DFT-r2SCAN run on cubic BP in F4̄3m, no. 216, fully relaxed (111)[112̄] shear deformation (remark: on a coarse k-mesh that may miss the band edges) finished: band gap at the r2SCAN maximum stress = 0.00 eV